When a free-standing (101) slab of polar orthorhombic (Pca21) HfO₂ with 12 cation layers (polar axis c, with 1 × (OH⁻ added on the positive face and H⁺ added on the negative face) per 36 Å² cell) is calculated with PBEsol on r2SCAN+rVV10 geometries (remark: not checked against measurements; sensitive to the arrangement of H), the vacuum level at the polarization's positive face minus that at its negative face is 0.34 eV.
We ran PBEsol on r2SCAN+rVV10 geometries on a free-standing (011) slab of polar orthorhombic (Pca21) ZrO₂ with 8 cation layers (polar axis c, with 1 × (F⁻ added on the positive face and H⁺ added on the negative face) per 38 Å² cell) (remark: not checked against measurements; sensitive to the arrangement of H) and found that its vacuum level at the polarization's positive face minus that at its negative face is 2.23 eV.
We ran LDA on r2SCAN+rVV10 geometries on a free-standing (011) slab of polar orthorhombic (Pca21) Hf₀.₅Zr₀.₅O₂ with 6 cation layers (polar axis c, Hf and Zr in alternate planes, with 1 × (OH⁻ added on the positive face and H⁺ added on the negative face) per 37 Å² cell) (remark: not checked against measurements; sensitive to the arrangement of H) and found that its vacuum level at the polarization's positive face minus that at its negative face is 0.93 eV.
When an isolated ZnO(0001) slab of 3 cation planes built from the P6_3mc wurtzite phase (2×2 cell, with 2 × (OH⁻ added on the positive face and H⁺ added on the negative face) per 36 Å² cell) is calculated with HSE06 on r2SCAN+rVV10 geometries (remark: not checked against measurements; sensitive to the arrangement of H), the vacuum level at the polarization's positive face minus that at its negative face is -0.94 eV.
We ran r2SCAN+rVV10 on an isolated GaN(0001) slab of 10 cation planes built from the P6_3mc wurtzite phase (2×2 cell, with 3 × (F⁻ added on the positive face and H⁺ added on the negative face) per 35 Å² cell) (remark: not checked against measurements; sensitive to the arrangement of H) and found that its vacuum level at the polarization's positive face minus that at its negative face is 3.74 eV.